Compound, Space group, Case, Theory, Remark, Result
KBaP, F4̄3m, "(110) in-plane biaxial strain of +2.4%, no out-of-plane cell relaxation", DD-r2SCANH, -, theoretical direct band gap 2.318 eV
VRuFe₂, P4/mmm, -, PBEsol, -, ρ 9.377 g/cm3; average nearest-neighbor distance 2.528 Å; unit cell dimension a 3.575 Å; unit-cell parameter c 3.654 Å; avg. NN distance at the Fe site (12 neighbors) 2.547 Å
Nb₃WSi₂C₆, P3m1, -, MACE-MPA-0 (machine-learned potential), -, min. optical phonon freq. at Γ (imag. as negative) 36.50 1/cm
Cs₂MnF₅, P4/mmm, +1% (001) biaxial strain, LDA, not the ground state, total magnetic moment per atom 0.50 μB/atom
BaSn2Te3, P-3m1, P3m1 order with 33% unlike pairs, LDA, -, hole effective mass (harmonic mean over directions) 0.219 m₀
Ti₄AuTl₃, P4/mmm, -, SevenNet-l3i5 (machine-learned potential), doubtful: it relaxed to a cell whose proportions differ from the given one's by over 8%, isotropic shear modulus μ (Hill approximation) 16.71 GPa; Hill Young's modulus EH 47.36 GPa; elastic modulus C11 125.4 GPa; elastic modulus C12 74.55 GPa; elastic modulus C13 90.15 GPa; elastic modulus C33 99.49 GPa
TaRu₄Ge₃, I4/mmm, -, r2SCAN, -, density of states N(E) averaged over approximately EF ± 0.2 eV 0.728 states/eV per atom
C₈H₆O₄S₂W, P1̄, pressurized to 3 GPa, SOGGA, doubtful, hole effective mass (harmonic mean over directions) 3.416 m₀